Calculated properties

compound	case	functional	remark	2D density of Hf(film)···Ti(electrode) close contacts [per nm²]	minimum Hf(film)–Ti(electrode) interatomic distance d_min [Å]	interatomic distance averaged over Hf(film)···Ti(electrode) contacts [Å]	2D density of Zr(film)···Ti(electrode) close contacts [per nm²]	minimum Zr(film)–Ti(electrode) interatomic distance d_min [Å]	interatomic distance averaged over Zr(film)···Ti(electrode) contacts [Å]
short-circuited capacitor of monoclinic P21/c Hf0.5Zr0.5O2 (001) between N-terminated TiN(111) electrodes	8 cation planes thick, ordered alloy, clamped to the polar phase's lattice, twofold axis a along the polar phase's long axis, rock-salt TiN strained to fit the film, abrupt single-domain model, at the wider of its two interfaces	r²SCAN+rVV10	not checked against measurements; an electrode reconstructed; the film reconstructed here	5.0	3.01	3.28	2.5	3.54	3.58